{"formula": "a free-standing (-101) film of 5 cation layers cut from monoclinic (P21/c) Hf0.5Zr0.5O2", "case": "Hf and Zr in alternate planes, bare", "xc": "HSE06 on r2SCAN+rVV10 geometries", "remark": "not checked against measurements; the k-mesh can miss a band edge", "electron affinity (EA) from the bulk conduction band minimum, higher-vacuum-level face [eV]": 2.45, "Eea relative to the bulk conduction-band edge (face with the lower vacuum energy) [eV]": 2.41}
{"formula": "isolated slab with 6 metal-atom layers built from bulk P21/c HfO₂ in the (010) orientation", "case": "2 NH₃ adsorbed on each surface per 26 Å² cell", "xc": "HSE06 on r2SCAN+rVV10 geometries", "remark": "not checked against measurements; sensitive to the arrangement of H; the k-mesh can miss a band edge", "electron affinity (EA) based on the bulk conduction band edge, averaged over the top and bottom surfaces [eV]": -0.29}
{"formula": "isolated slab with 6 metal-atom layers built from bulk P21/c ZrO₂ in the (001) orientation", "case": "O adatoms bound as peroxide, 1 per 27 Å² on each surface", "xc": "one-shot HSE06 on r2SCAN+rVV10 orbitals and geometries", "remark": "not checked against measurements; the k-mesh can miss a band edge", "electron affinity (EA) based on the bulk conduction band edge, averaged over the top and bottom surfaces [eV]": 2.98}